1. tantalum nitride (TaN) (space group P-6m2), Ar_i migration, at rest Ar takes a site of N and pushes that atom out: RPBE on rescaled r2SCAN geometries (remark: not checked against measurements; the small cell strains the interstitial, raising its energy; a lower, broken-up form of the interstitial isn't counted; the small cell strains the saddle, raising its energy; a lower path may have been missed; reaching this path from the most stable site may cost more) activation energy for migration along [001] neglecting zero-point energy 2.37 eV, E_m along [001] (incl. r2SCAN ZPE) 2.36 eV